Computed values

Within r2SCAN, a (12-32)-oriented Rb6Bi2O surface [R-3, no. 148] is found to have a surface energy σ of 0.24 J m-2.
Within r2SCAN, a (100)-oriented ScRh3Ga2 surface [Cmmm, no. 65] is found to have a surface energy σ of 1.80 J m-2.
Within r2SCAN, a (111)-oriented Ca7LuPd8 surface [Pm-3m, no. 221] is found to have a surface energy σ of 0.93 J m-2.
a (110)-oriented Mg5Sc2O8 surface [I4/mmm, no. 139] was studied in r2SCAN (remark: may be polar), where its surface energy σ equals 1.58 J m-2.
Within r2SCAN, the (110) surface of BaNi2P8 [I4/mmm] (no spin) (remark: perhaps lowered by a distortion) is found to have a surface energy σ of 0.24 J m-2.
a (331)-oriented TiTc2Si surface [Fm-3m, no. 225] was studied in r2SCAN, where its surface energy σ equals 2.50 J m-2.
a (100)-oriented W8N surface [Fmm2, no. 42] was studied in r2SCAN, where its surface energy σ equals 1.84 J m-2.
The (10-10) surface of PbGe2O6 [P321] was studied in r2SCAN, where its surface energy σ equals 1.23 J m-2.
Within r²SCAN+rVV10, the (001) surface of CsAlSb4 [Pnma] (remark: may be polar) is found to have a surface energy σ of 0.54 J m-2.
a (110)-oriented Li2Ga surface [Cmcm, no. 63] was studied in r2SCAN, where its surface energy σ equals 0.73 J m-2.
Within r2SCAN, a (100)-oriented Li5AgIn4Al2Te12 surface [C2, no. 5] is found to have a surface energy σ of 0.55 J m-2.
a (12-32)-oriented Na2Li2Zn15 surface [R-3m, no. 166] was studied in r2SCAN, where its surface energy σ equals 0.88 J m-2.
Within r2SCAN, a (103)-oriented tungsten phosphide surface [P42mc, no. 105] is found to have a surface energy σ of 2.04 J m-2.
a (10-12)-oriented ordered W0.5Mo0.5S2 surface [P-6m2, no. 187] was studied in r²SCAN+rVV10 (remark: may be polar), where its surface energy σ equals 1.47 J m-2.
The (13-41) surface of LaFe3IrSb12 [R-3] (no spin) was studied in r2SCAN, where its surface energy σ equals 1.17 J m-2.
Within r²SCAN+rVV10, a (321)-oriented trifluorosulfonium tetrafluoroborate surface [I23, no. 197] is found to have a surface energy σ of 0.04 J m-2.